Simulation summary

Calculations on Sn₂Zr₂S₅Se₃ [P3m1, #156] with rev-vdW-DF2 yield a hole effective mass (harmonic mean over directions) of 0.321 m₀. Calculations on Ga₃In₅P₈ [C2/m, #12] with LDA yield a theoretical VBM–CBM gap of 0.00 eV. With PBEsol+SOC, we obtain for ZrB₂C [R-3m, #166] a theoretical VBM–CBM gap of 0.00 eV. Calculations on WCoSb₂ [P6₃/mmc, #194] with PBEsol yield a bulk modulus K of 160 GPa. With HSE06, we obtain for CuGa2PSe2 [I-4m2] a strong optical absorption onset E_onset at 10 μm⁻¹ of 2.466 eV, an optical reflectivity at a wavelength of 589 nm of 27.32 %, a refractive index at a wavelength of 589 nm of 3.173, a k (589 nm) of 0.223, a refractive index at a wavelength of 193 nm of 2.696 and a k (193 nm) of 2.290. Calculations on AsNS₂Cl₆ [Immm, #71] (on the lattice of SbNS2Cl6) with TASK yield a theoretical VBM–CBM gap of 1.97 eV. Calculations on FeOsBaO₆ [P-31m, #162] with PET-OMat-S (machine-learned potential) yield a VRH shear modulus G of 25.47 GPa, an isotropic Young's modulus in the Voigt–Reuss–Hill (VRH) scheme of 67.56 GPa, a highest Γ-point phonon frequency of the simulation cell of 618.0 cm⁻¹, an energy per atom referenced to the P312 atomic arrangement of 184.9 meV/atom, a Poisson's ratio (Voigt–Reuss–Hill average) of 0.326 and a longitudinal sound velocity v_l (polycrystalline) of 4.132 km/s. Calculations on AlCdAgTe₃ [Cm, #8] with r2SCAN yield a theoretical minimum direct energy gap of 0.908 eV. With MVS, we obtain for PbCdAu₂S₃Te [Cm, #8] (remark: doubtful: the cell's symmetry or starting geometry may have kept it from a lower structure) a D(E) averaged from about 0.2 eV below to about 0.2 eV above E_F of 0.373 states/eV per atom. Calculations on CuCrO2 [P63/mmc] (+1.5% biaxial strain in the (0001) plane) with LDA yield a theoretical VBM–CBM gap of 0.88 eV. Measurements on unstrained CuCrO2 (R-3m) find a band gap of 3.2 eV. Calculations on PdAg₃PtNb [P1, #1] with HSEsol yield a theoretical VBM–CBM gap of 0.00 eV. Calculations on BaPuO3 [Pm-3m] with r2SCAN yield a net magnetization of 0.80 μB/atom. Calculations on Al₆AgCo [R3m, #160] with r2SCAN yield a D(E) averaged from about 0.2 eV below to about 0.2 eV above E_F of 0.345 states/eV per atom, a DOS spin polarization near E_F of -5.68 % and a largest local spin magnetic moment μ_spin of 1.623 μ_B. With r2SCAN+rVV10, we obtain for CrCa₂P₃ [P-1, #2] (-3% biaxial strain in the (001) plane, other dimensions held) a D(E) averaged from about 0.4 eV below to about 0.4 eV above E_F of 0.393 states/eV per atom, an energy relative to the unstrained structure of 14.66 meV/atom and an average in-plane stress (tensile positive) of -4.095 GPa. Calculations on Ni₃PdFeCu₃ [P4mm, #99] with HSE06 (remark: doubtful: the cell isn't fully relaxed) yield a formation enthalpy of -0.05 eV per atom. Calculations on TiAuAl [P63/mmc] (+1.5% biaxial strain in the (10-10) plane) with MS-PBEl yield an atomic volume of 16.5 A^3/atom.